Simulation summary

Crystal & Symmetry & Case & Theory & Surface energy [J/m2] \\
\hline
Fe4RhAl2 & R-3m & (10-14) surface & r2SCAN & 2.2 \\
MgRu2W & Fm-3m & (331) surface plane & r2SCAN & 2.8 \\
FeGa4Rh5 & P4/mmm & (203) surface plane & r2SCAN+rVV10 & 2.4 \\
BeCu2Se4Sn & I-4 & (100) surface plane & r2SCAN+rVV10 & 0.8 \\